Calculated properties

Formula & Space group & System & Theory & Remark & Result & experiment \\
\hline
FeSnSe2O6 & P1, #1 & - & r²SCAN+U+rVV10 & - & calculated least direct gap 2.07 eV & - \\
MnCrVS3 & P6_322, #182 & - & a test of r²SCAN+rVV10's magnetic order (no splitting calculated) & not an altermagnet & mean altermagnetic splitting in HSE06 0.000 eV & - \\
NaCa6Mn7Te14 & P-3, #147 & - & r²SCAN+DMFT at 600 K with a fixed double counting, paramagnetic & - & paramagnet's gap by DMFT 0.0 eV; largest instantaneous local moment along one axis by DMFT 4.55 μB; paramagnet's largest lasting local moment along one axis by DMFT 4.50 μB & - \\
LaCoInO5 & Pmmm & - & r²SCAN+U & - & volume 14.3 Å³/atom & - \\
TiTaN3 & Cmcm, #63 & - & DFT (r2SCAN) & - & formation energy -1.29 eV/atom & - \\
Hf2Nb2Fe4Ge3Si4 & Cmm2, #35 & (001) surface plane, another cut & DFT (r2SCAN) & - & surface energy 1.51 J/m2 & - \\
Ge3N4 & P-43m, #215 & - & DFT (r2SCAN) & - & density 5.57 g/cm³; cohesive energy 4.38 eV/atom & Ge3N4 (rhombohedral, R-3): density = 5.25 g/cm³ (pycnometry) \\
Mg2HfSnN4 & I-4, #82 & - & r²SCAN+rVV10 & - & calculated least direct gap 2.99 eV & - \\